Simulation summary

[r2SCAN meta-GGA] Zr3Se4Te2, V_Se[0] (site 2 of 2) in a sheet, cell size N_atoms = 27: thickness d from the bottommost to the topmost atom = 3.880 Å, mean radial displacement of the defect's first coordination shell (positive outward) = 0.352 Å, maximum change in position of a host atom = 0.365 Å
[HSE06 hybrid DFT] Si2Se, Se_Si[0] (next to 2 Se and 2 Si) in a sheet, cell size N_atoms = 24: thickness d from the bottommost to the topmost atom = 7.233 Å, mean radial displacement of the defect's first coordination shell (positive outward) = 0.236 Å, maximum change in position of a host atom = 0.449 Å
[r²SCAN+rVV10] TlCuSe (P4/nmm, tetragonal), two-dimensional crystal, 1L (remark: doubtful: two programs disagree under rev-vdW-DF2): thickness d from the bottommost to the topmost atom = 5.942 Å, unit-cell parameter a = 3.960 Å
[r2SCAN meta-GGA] InSbSSe2, Se_In[0] in a sheet, cell size N_atoms = 35: thickness d from the bottommost to the topmost atom = 6.557 Å, mean radial displacement of the defect's first coordination shell (positive outward) = 0.170 Å, maximum change in position of a host atom = 0.240 Å
[HSE06 hybrid DFT] SnPtO4, V_Sn[0] in a sheet, cell size N_atoms = 36: thickness d from the bottommost to the topmost atom = 2.079 Å, mean radial displacement of the defect's first coordination shell (positive outward) = 0.187 Å, maximum change in position of a host atom = 0.289 Å
[r2SCAN meta-GGA] ZrSe3, Sb substituting for Se (3-fold site) in a sheet, 4.17% Sb: thickness d from the bottommost to the topmost atom = 6.966 Å, average distance from the dopant atom to the nearest neighboring atom = 2.550 Å, relative change in area per atom = -2.561 %
[r2SCAN meta-GGA] LaTlI, neutral La vacancy in a sheet, 24-atom cell: thickness d from the bottommost to the topmost atom = 8.346 Å, mean radial displacement of the defect's first coordination shell (positive outward) = -0.059 Å, maximum change in position of a host atom = 0.178 Å
[r2SCAN meta-GGA] MgSnSi2O6, V_O[0] (next to 1 Mg and 2 Si) in a sheet, cell size N_atoms = 30: thickness d from the bottommost to the topmost atom = 3.687 Å, mean radial displacement of the defect's first coordination shell (positive outward) = -0.125 Å, maximum change in position of a host atom = 0.341 Å
[HSE06 hybrid DFT] titanium trisulfide, Ti_S[0] (4-fold site) in a sheet, cell size N_atoms = 32: thickness d from the bottommost to the topmost atom = 5.659 Å, mean radial displacement of the defect's first coordination shell (positive outward) = 0.289 Å, maximum change in position of a host atom = 0.486 Å
[HSE06 hybrid DFT] SbAsO3, As_Sb[0] in a sheet, cell size N_atoms = 30: thickness d from the bottommost to the topmost atom = 4.106 Å, mean radial displacement of the defect's first coordination shell (positive outward) = -0.084 Å, maximum change in position of a host atom = 0.137 Å
[HSE06+D3] LaH2Cl (R-3m, rhombohedral), two-dimensional crystal, 2 monolayers: thickness d from the bottommost to the topmost atom = 17.17 Å, average spacing between adjacent layers = 10.10 Å
[r2SCAN meta-GGA] TaOI2, neutral Ta vacancy in a sheet, 32-atom cell: thickness d from the bottommost to the topmost atom = 4.630 Å, mean radial displacement of the defect's first coordination shell (positive outward) = 0.108 Å, maximum change in position of a host atom = 0.466 Å
[r2SCAN meta-GGA] HfTi2Te6, neutral Hf-on-Ti antisite in a sheet, 36-atom cell: thickness d from the bottommost to the topmost atom = 3.504 Å, mean radial displacement of the defect's first coordination shell (positive outward) = 0.076 Å, maximum change in position of a host atom = 0.078 Å
[r²SCAN+D3(BJ)] tetragonal antiperovskite Li2HOCl, two-dimensional crystal, 5 monolayers: thickness d from the bottommost to the topmost atom = 20.60 Å, average spacing between adjacent layers = 4.402 Å
[r2SCAN meta-GGA] TiSnS3Se, V_S[0] (site 2 of 3) in a sheet, cell size N_atoms = 36: thickness d from the bottommost to the topmost atom = 3.129 Å, mean radial displacement of the defect's first coordination shell (positive outward) = 0.394 Å, maximum change in position of a host atom = 0.429 Å
[r2SCAN meta-GGA] NbMo3S8, neutral Mo vacancy (site 3 of 3) in a sheet, 36-atom cell: thickness d from the bottommost to the topmost atom = 3.167 Å, mean radial displacement of the defect's first coordination shell (positive outward) = 0.084 Å, maximum change in position of a host atom = 0.132 Å
[r2SCAN meta-GGA] Hf4ZrS4Se6, Sb_Se (site 4 of 6) in a sheet, 8.33% Sb doping: thickness d from the bottommost to the topmost atom = 3.651 Å, doped-site bond distance d_avg, averaged over the 3 nearest neighbours = 2.935 Å, relative change in area per atom = -0.448 %
[DFT (PBEsol)] AgBSe2, neutral Se vacancy (4-fold site) in a sheet, 32-atom cell: thickness d from the bottommost to the topmost atom = 3.835 Å, mean radial displacement of the defect's first coordination shell (positive outward) = -0.144 Å
[HSE06 hybrid DFT] Hf2PtSe4Te2, neutral Te-on-Se antisite (site 2 of 4) in a sheet, 27-atom cell: thickness d from the bottommost to the topmost atom = 3.738 Å, mean radial displacement of the defect's first coordination shell (positive outward) = 0.019 Å, maximum change in position of a host atom = 0.057 Å
[r2SCAN meta-GGA] PbZnTe2, V_Zn[0] in a sheet, cell size N_atoms = 36: thickness d from the bottommost to the topmost atom = 5.291 Å, mean radial displacement of the defect's first coordination shell (positive outward) = -0.320 Å, maximum change in position of a host atom = 0.563 Å
[HSE06 hybrid DFT] ReSeTe, V_Se[0] (site 1 of 2) in a sheet, cell size N_atoms = 36: thickness d from the bottommost to the topmost atom = 3.883 Å, mean radial displacement of the defect's first coordination shell (positive outward) = 0.000 Å, maximum change in position of a host atom = 0.200 Å
[r2SCAN meta-GGA] InGeS3, Ge_S[0] (site 3 of 3) in a sheet, cell size N_atoms = 30: thickness d from the bottommost to the topmost atom = 8.765 Å, maximum change in position of a host atom = 0.614 Å
[r2SCAN meta-GGA] NiSeS, N_S in a sheet, 12.5% N doping: thickness d from the bottommost to the topmost atom = 7.026 Å, doped-site bond distance d_avg, averaged over the 4 nearest neighbours = 2.068 Å, relative change in area per atom = 0.101 %
[r2SCAN meta-GGA] VTaCSe2, Br_Se (next to 3 Ta) in a sheet, 25% Br doping: thickness d from the bottommost to the topmost atom = 5.712 Å, doped-site bond distance d_avg, averaged over the 3 nearest neighbours = 2.715 Å, relative change in area per atom = 2.379 %